DFT results

When an Y$_\text{Ru}$ center in layered perovskite Sr$_{2}$RuO$_{4}$ (1 of 5 replaced) is calculated with HSE06, the substitution energy is -5.80 eV.
We ran r²SCAN on a Cr$_\text{Ge}$ center (site 1 of 2) in Ge (P4$_{3}$2$_{1}$2) (1 of 48 replaced) and found that its substitution energy is 1.83 eV.
When a Mg$_\text{Ti}$ center (site 3 of 3) in hafnium titanium aluminum carbide HfTi$_{3}$Al$_{2}$C$_{2}$ (P3m1) (1 of 12 replaced) is calculated with HSE06, the substitution energy is 2.64 eV.
When an In$_\text{Zn}$ center in Y$_{5}$Zn$_{2}$Bi intermetallic (I4/mcm) (1 of 8 replaced) is calculated with HSE06 (remark: doubtful: it includes the strain energy of another functional's geometry), the substitution energy is -0.44 eV.
We ran r²SCAN on a Cd$_\text{In}$ center (next to 1 Al, 5 In and 8 Pd) in ordered PdIn$_{0.75}$Al$_{0.25}$ (P4/mmm) (1 of 12 replaced) and found that its substitution energy is 0.05 eV.
When As substituting for Sn (site 2 of 4) in Au5GaSn4 (P1) (1 in 12) is calculated with HSE06 (remark: doubtful: it includes the strain energy of another functional's geometry), the substitution energy is 0.61 eV.
We ran SevenNet-0 (machine-learned potential) on Mg substituting for In (site 2 of 2) in In2Al3PAs4 (R3m) (1 in 8) and found that its substitution energy is -0.77 eV.
When As substituting for Ge in IrNiGe2Si2 (R-3m) (1 in 8) is calculated with LDA (remark: doubtful: it includes the strain energy of another functional's geometry), the substitution energy is 0.15 eV.
When a S$_\text{P}$ center (next to 1 Al and 3 In) in Al3 As2 In1 P2 (P3m1) (1 of 18 replaced) is calculated with r²SCAN+rVV10, the substitution energy is 0.19 eV.
We ran r²SCAN on a Fe$_\text{Ni}$ center (site 2 of 2) in TiNi$_{6}$Zn intermetallic (P4/mmm) (1 of 24 replaced) and found that its substitution energy is 0.37 eV.
We ran HSE06 on a Ta$_\text{Zr}$ center in ZrZn$_{3}$ intermetallic (Pm$\bar{3}$m) (1 of 8 replaced) and found that its substitution energy is 0.80 eV.
When a Hf$_\text{Sc}$ center in scandium bismuth oxide ScBiO$_{4}$ (Cmmm) (1 of 4 replaced) is calculated with PBEsol, the substitution energy is -1.34 eV.